{"formula": "reaction CH3C(CH2)CH2* → tmm* + H* on Mo/N-terminated β-Mo2N(001)", "case": "tmm: trimethylenemethane", "xc": "RPBE//rev-vdW-DF2", "remark": "not checked against measurements; the program warned about an electronic state", "ΔE_rxn (species adsorbed separately) [eV]": -0.26}
{"formula": "reaction Ru(EtCp)2* + O* → Ru(EtCp)* + cyclo[C(CH2CH3)(O)CHCHCHCH]* on Ru(0001)", "xc": "r²SCAN+rVV10//rev-vdW-DF2", "remark": "this method puts whole depositions too far uphill", "ΔE_rxn (species adsorbed separately) [eV]": -0.78}